Computed values

r²SCAN ΔSCF on r²SCAN+rVV10 geometries run on bare Ta(110), surface Ta atom (bonded to 10 Ta, and to 2 C of the adsorbate; 0.1 Å above the adsorbate-free surface's top heavy atom) beside reacted hexafluorobutadiene (split into 4 × F (on Ta) and C4F2 (on Ta)), coverage 0.81 per nm² (remark: its lab check passed, but had no case like this; other products may be lower) finished: Ta 4f7/2 core-level binding energy relative to EF (calibrated against one experimental peak) = 22.16 eV, Ta 4f7/2 chemical shift referenced to the substrate's own Ta 4f7/2 line = 0.59 eV, initial-state Ta 4f7/2 chemical shift referenced to the substrate signal = 0.62 eV, Ta 4f7/2 core-level shift from the substrate line (final-state part only) = -0.03 eV
RPBE ΔSCF on r²SCAN+rVV10 geometries run on bare θ-TaN(0001), ending in Ta, surface Ta atom (bonded to 3 N, and to O and 2 C of the adsorbate; 0.1 Å above the adsorbate-free surface's top heavy atom) beside reacted Mo(CO)6 (split into C5MoO5 (on Ta) and CO (on Ta)), coverage 1.12 per nm² (remark: its lab check passed, but had no case like this; the surface is metastable, as it has a lower form; its calibration, in a metal, may not carry over; other products may be lower) finished: Ta 4f7/2 core-level binding energy relative to EF (calibrated against one experimental peak) = 23.44 eV